When calcium metagermanate perovskite [Pnma] (temperature: 300, grain: 20) is calculated with r²SCAN, the lattice thermal conductivity along the most conductive direction at 300 K (BTE, r2SCAN) is 9.56 W/(m·K), the isotopically pure average lattice thermal conductivity at 300 K (r2SCAN, BTE) is 9.16 W/(m·K), the four-phonon (4ph) share of scattering among the phonons responsible for heat transport at 300 K from the Peierls–Boltzmann equation in r2SCAN is 6.3 %, the mean free path above which phonons carry half of the heat at 300 K (Boltzmann transport, r²SCAN) is 34.3 nm, the a-axis lattice thermal conductivity at 300 K (r2SCAN, phonon BTE) is 8.57 W/(m·K) and the κ_lat,b (300 K, BTE, r2SCAN) is 9.01 W/(m·K). When Lu₄HfGe₂O₁₂ [Cm] is calculated with r²SCAN, the lattice thermal conductivity along the most conductive direction at 300 K (BTE, r2SCAN) is 13.08 W/(m·K). When BaCu₂SiTe₄ [Cc] (temperature: 300) is calculated with r2SCAN+rVV10, the lattice thermal conductivity along the most conductive direction at 300 K (BTE, r2SCAN) is 0.91 W/(m·K), the isotopically pure average lattice thermal conductivity at 300 K (r2SCAN, BTE) is 0.83 W/(m·K), the four-phonon (4ph) share of scattering among the phonons responsible for heat transport at 300 K from the Peierls–Boltzmann equation in r2SCAN is 13.1 %, the mean free path above which phonons carry half of the heat at 300 K (Boltzmann transport, r²SCAN) is 53.2 nm, the a-axis lattice thermal conductivity at 300 K (r2SCAN, phonon BTE) is 0.65 W/(m·K) and the κ_lat,b (300 K, BTE, r2SCAN) is 0.90 W/(m·K). When W₂AsTe₄ [P-3m1] (temperature: 300) is calculated with r2SCAN+rVV10, the lattice thermal conductivity along the most conductive direction at 300 K (BTE, r2SCAN) is 29.58 W/(m·K), the isotopically pure average lattice thermal conductivity at 300 K (r2SCAN, BTE) is 20.57 W/(m·K), the four-phonon (4ph) share of scattering among the phonons responsible for heat transport at 300 K from the Peierls–Boltzmann equation in r2SCAN is 6.7 %, the mean free path above which phonons carry half of the heat at 300 K (Boltzmann transport, r²SCAN) is 118.9 nm, the a-axis lattice thermal conductivity at 300 K (r2SCAN, phonon BTE) is 29.58 W/(m·K) and the κ_lat,b (300 K, BTE, r2SCAN) is 29.58 W/(m·K). We ran r²SCAN on Lu4Zr3O12 [P-1] and found that its lattice thermal conductivity along the most conductive direction at 300 K (BTE, r2SCAN) is 5.63 W/(m·K). In experiments on CaSnO3 (Pnma), the thermal conductivity is 0.0327 W/(cm K) (ceramic, 318.7 K, sample density 5.08 g/cm3, water absorption 0.57%, longitudinal heat flow). When calcium stannate (CaSnO₃) [R-3] (temperature: 300) is calculated with r²SCAN, the lattice thermal conductivity along the most conductive direction at 300 K (BTE, r2SCAN) is 13.18 W/(m·K), the isotopically pure average lattice thermal conductivity at 300 K (r2SCAN, BTE) is 11.99 W/(m·K), the four-phonon (4ph) share of scattering among the phonons responsible for heat transport at 300 K from the Peierls–Boltzmann equation in r2SCAN is 3.4 %, the mean free path above which phonons carry half of the heat at 300 K (Boltzmann transport, r²SCAN) is 69.0 nm, the a-axis lattice thermal conductivity at 300 K (r2SCAN, phonon BTE) is 13.18 W/(m·K) and the κ_lat,b (300 K, BTE, r2SCAN) is 13.18 W/(m·K). We ran r²SCAN on Ca₆HfO₈ [Fm-3m] and found that its lattice thermal conductivity along the most conductive direction at 300 K (BTE, r2SCAN) is 7.53 W/(m·K) and its κ_lat/α_linear (r2SCAN, 300 K) is 0.68 MW/m. When Cs2Cd2InAlTe6 [C2/c] (temperature: 300) is calculated with r²SCAN, the lattice thermal conductivity along the most conductive direction at 300 K (BTE, r2SCAN) is 0.33 W/(m·K), the isotopically pure average lattice thermal conductivity at 300 K (r2SCAN, BTE) is 0.28 W/(m·K), the four-phonon (4ph) share of scattering among the phonons responsible for heat transport at 300 K from the Peierls–Boltzmann equation in r2SCAN is 26.6 %, the mean free path above which phonons carry half of the heat at 300 K (Boltzmann transport, r²SCAN) is 4.0 nm, the a-axis lattice thermal conductivity at 300 K (r2SCAN, phonon BTE) is 0.33 W/(m·K) and the κ_lat,b (300 K, BTE, r2SCAN) is 0.33 W/(m·K). We ran r2SCAN+rVV10 on Ag₂MgGeTe₄ [Pc] and found that its lattice thermal conductivity along the most conductive direction at 300 K (BTE, r2SCAN) is 0.72 W/(m·K). When HgSn₆ [Cmcm] (temperature: 300) is calculated with r2SCAN+rVV10, the lattice thermal conductivity along the most conductive direction at 300 K (BTE, r2SCAN) is 2.02 W/(m·K), the isotopically pure average lattice thermal conductivity at 300 K (r2SCAN, BTE) is 1.41 W/(m·K), the relative weight of four-phonon processes in the scattering of heat-conducting phonons at 300 K from r2SCAN with van der Waals interactions is 29 %, the mean free path above which phonons carry half of the heat at 300 K (Boltzmann transport, r²SCAN) is 10.3 nm, the a-axis lattice thermal conductivity at 300 K (r2SCAN, phonon BTE) is 2.02 W/(m·K) and the κ_lat,b (300 K, BTE, r2SCAN) is 1.33 W/(m·K). When ordered GaAs₀.₇₅P₀.₂₅ [P-43m] is calculated with r²SCAN, the lattice thermal conductivity along the most conductive direction at 300 K (BTE, r2SCAN) is 38.24 W/(m·K). We ran r²SCAN on calcite-type gallium borate (temperature: 300) and found that its lattice thermal conductivity along the most conductive direction at 300 K (BTE, r2SCAN) is 17.49 W/(m·K), its isotopically pure average lattice thermal conductivity at 300 K (r2SCAN, BTE) is 17.44 W/(m·K), its four-phonon (4ph) share of scattering among the phonons responsible for heat transport at 300 K from the Peierls–Boltzmann equation in r2SCAN is 3.0 %, its mean free path above which phonons carry half of the heat at 300 K (Boltzmann transport, r²SCAN) is 38.7 nm, its a-axis lattice thermal conductivity at 300 K (r2SCAN, phonon BTE) is 16.91 W/(m·K) and its κ_lat,b (300 K, BTE, r2SCAN) is 16.91 W/(m·K). We ran r²SCAN on La₄YbSi₃O₁₃ [P6₃] (temperature: 300) and found that its lattice thermal conductivity along the most conductive direction at 300 K (BTE, r2SCAN) is 1.76 W/(m·K), its isotopically pure average lattice thermal conductivity at 300 K (r2SCAN, BTE) is 1.47 W/(m·K), its four-phonon (4ph) share of scattering among the phonons responsible for heat transport at 300 K from the Peierls–Boltzmann equation in r2SCAN is 21.8 %, its mean free path above which phonons carry half of the heat at 300 K (Boltzmann transport, r²SCAN) is 22.3 nm, its a-axis lattice thermal conductivity at 300 K (r2SCAN, phonon BTE) is 1.31 W/(m·K) and its κ_lat,b (300 K, BTE, r2SCAN) is 1.31 W/(m·K). We ran r2SCAN+rVV10 on ZnInNS [R3m] (temperature: 300, grain: 20) and found that its lattice thermal conductivity along the most conductive direction at 300 K (BTE, r2SCAN) is 34.20 W/(m·K), its isotopically pure average lattice thermal conductivity at 300 K (r2SCAN, BTE) is 30.30 W/(m·K), its four-phonon (4ph) share of scattering among the phonons responsible for heat transport at 300 K from the Peierls–Boltzmann equation in r2SCAN is 13.9 %, its mean free path above which phonons carry half of the heat at 300 K (Boltzmann transport, r²SCAN) is 168.8 nm, its a-axis lattice thermal conductivity at 300 K (r2SCAN, phonon BTE) is 34.20 W/(m·K) and its κ_lat,b (300 K, BTE, r2SCAN) is 34.20 W/(m·K). We ran r²SCAN on Rb2CdGe [Cmcm] (temperature: 300) and found that its lattice thermal conductivity along the most conductive direction at 300 K (BTE, r2SCAN) is 0.91 W/(m·K), its isotopically pure average lattice thermal conductivity at 300 K (r2SCAN, BTE) is 0.77 W/(m·K), its four-phonon (4ph) share of scattering among the phonons responsible for heat transport at 300 K from the Peierls–Boltzmann equation in r2SCAN is 17.0 %, its mean free path above which phonons carry half of the heat at 300 K (Boltzmann transport, r²SCAN) is 5.8 nm, its a-axis lattice thermal conductivity at 300 K (r2SCAN, phonon BTE) is 0.74 W/(m·K) and its κ_lat,b (300 K, BTE, r2SCAN) is 0.64 W/(m·K). When Cs2BeGeTe4 [Cc] is calculated with r2SCAN+rVV10, the lattice thermal conductivity along the most conductive direction at 300 K (BTE, r2SCAN) is 0.63 W/(m·K).